{"formula": "ZnTaMo3O8", "sg": "P21", "case": "(001) surface", "xc": "r2SCAN+U", "surface energy per unit area [J m-2]": 1.23}
{"formula": "Zr2TiGeO8", "sg": "I-42m", "case": "(112) surface", "xc": "DFT (r2SCAN)", "surface energy per unit area [J m-2]": 1.22}
{"formula": "ordered Mg0.25Cd0.75Sb0.5As1.5(1-11) slab", "sg": "P1, No. 1", "xc": "r2SCAN+rVV10", "surface energy per unit area [J m-2]": 0.64}
{"formula": "HfZrIr2Sb2", "sg": "P-4m2", "case": "(112) surface", "xc": "DFT (r2SCAN)", "surface energy per unit area [J m-2]": 1.78}
{"formula": "Mn3Ta2V(11-20) slab", "sg": "P-3m1, No. 164", "case": "treated as non-magnetic", "xc": "DFT (r2SCAN)", "surface energy per unit area [J m-2]": 3.30}
{"formula": "Pt4Si3Zn(11-23) slab", "sg": "R3, No. 146", "xc": "DFT (PBEsol)", "surface energy per unit area [J m-2]": 1.14}
{"formula": "Be2Ni2Si(11-22) slab", "sg": "P3m1, No. 156", "case": "treated as non-magnetic", "xc": "DFT (r2SCAN)", "surface energy per unit area [J m-2]": 2.21}
{"formula": "AlGaI3Tl(011) slab", "sg": "P21/m, No. 11", "xc": "r2SCAN+rVV10", "surface energy per unit area [J m-2]": 0.24}
{"formula": "As2SeSnZn2(001) slab", "sg": "I-4m2, No. 119", "xc": "DFT (r2SCAN)", "surface energy per unit area [J m-2]": 0.54}
{"formula": "Fe4CoGa2", "sg": "R-3m", "case": "(10-17) surface", "xc": "DFT (r2SCAN)", "surface energy per unit area [J m-2]": 1.85}
{"formula": "Be2Si2C3", "sg": "I-4m2", "case": "(101) surface", "xc": "DFT (r2SCAN)", "surface energy per unit area [J m-2]": 2.28}
{"formula": "bismuth silicon oxide(110) slab", "sg": "I-4, No. 82", "xc": "DFT (r2SCAN)", "surface energy per unit area [J m-2]": 0.52}
{"formula": "LiO3Pa(01-12) slab", "sg": "R3c, No. 161", "xc": "DFT (r2SCAN)", "remark": "may be polar", "surface energy per unit area [J m-2]": 1.49}
{"formula": "ordered BeIn0.5Ga1.5SnAs4(110) slab", "sg": "P-4, No. 81", "xc": "DFT (r2SCAN)", "remark": "may be polar", "surface energy per unit area [J m-2]": 0.79}
{"formula": "ordered Cs2Te1.5S1.5(001) slab", "sg": "P1, No. 1", "xc": "r2SCAN+rVV10", "surface energy per unit area [J m-2]": 0.26}
{"formula": "Al2WO6", "sg": "P6/mcc", "case": "(11-21) surface", "xc": "DFT (r2SCAN)", "remark": "perhaps lowered by a distortion", "surface energy per unit area [J m-2]": 0.72}